Simulation summary

| Crystal | Symmetry | Functional | Remark | Result |
|---|---|---|---|---|
| CsMgInAs₂ | C2/m | r²SCAN+rVV10 | elastically unstable | crystallographic density Dx 4.39 g/cc |
| Cr₃Ni | Cmmm | r²SCAN | - | dNN(Cr–Ni) 2.47 Å; nearest-neighbour Cr–Cr distance 2.52 Å |
| C12H10N4O3 | P-1 | HSE06 | - | calculated band-gap energy 2.7 eV |
| La₂O₂Se | I4/mmm | r²SCAN | - | calculated minimum direct band gap 3.00 eV |
| MnV₅O₁₂ | C2 | r²SCAN+U | - | Js 0.38 T |
| ScCuSi | P2₁/m | r²SCAN | - | percentage of solar radiation absorbed by an opaque slab 49 %; daylight transmittance of a 10 nm film 20 %; width of the hyperbolic frequency range 0.00 eV; mean imaginary dielectric constant ε₂ due to interband transitions at wavelengths of 800 to 2500 nm 25 |
| Zn2Ni3SbO8 | R-3m | r²SCAN+U | - | dNN(Zn–O) 1.96 Å; dNN(Ni–O) 1.98 Å; dNN(Sb–O) 1.99 Å |
| MnFeAl | P4/nmm | r²SCAN | - | real part of the dielectric constant at a wavelength of 633 nm -3.7; absorptive part ε2 of the complex permittivity for 633 nm light 20 |
| TiTaFe₂ | P4/mmm | r²SCAN | - | interband part of Im ε(ω) at a photon energy of 0.5 eV 21; interband part of Im ε(ω) at a photon energy of 0.75 eV 19; interband part of Im ε(ω) at a photon energy of 1 eV 21; interband part of Im ε(ω) at a photon energy of 1.25 eV 25; interband part of Im ε(ω) at a photon energy of 1.5 eV 27; interband part of Im ε(ω) at a photon energy of 2 eV 24 |
| La₂Pd₄Ge₃Bi | P4̄m2 | r²SCAN | - | interband part of Im ε(ω) at a photon energy of 3 eV 8.7; interband part of Im ε(ω) at a photon energy of 5 eV 8.3 |
| Ti₂VIn | P4/mmm | r²SCAN | - | unscreened Drude plasma energy 2.63 eV; minimum Drude plasma frequency over polarization directions 1.15 eV; lowest plasmon frequency 14.43 eV; percentage of solar radiation absorbed by an opaque slab 47 %; daylight transmittance of a 10 nm film 18 %; width of the hyperbolic frequency range 0.00 eV |
| Zr₄SnC₃ | P6₃/mmc | r²SCAN | - | Zr 4d contribution to N(EF) in states per eV per Zr atom 0.45; Sn 5s contribution to N(EF) in states per eV per Sn atom 0.014; Sn 5p contribution to N(EF) in states per eV per Sn atom 0.15; C 2p contribution to N(EF) in states per eV per C atom 0.076 |
| MgMn2S4 | P2/m | r²SCAN | - | elastic constant C46 3.6 GPa |
| Ir₃PtCu₂B₃ | Amm2 | r²SCAN | - | plasma frequency 4.62 eV; root-mean-square Fermi velocity 6.35 ×10⁵ m/s; ρλ 15.5 ×10⁻¹⁶ Ω m²; minimum plasma frequency 3.64 eV; Drude plasma energy (maximum over directions) 5.05 eV; ρ0λ along the best axis 12.2 ×10⁻¹⁶ Ω m² |
| alpha-TaO(PO₄) | - | r²SCAN with spin–orbit coupling | - | band gap Eg including spin-orbit coupling (r2SCAN) 4.32 eV |
| Zr2C | R-3m | r²SCAN | - | reflectance trough wavelength 460 nm; reflectance at the local minimum of the reflection spectrum 34 % |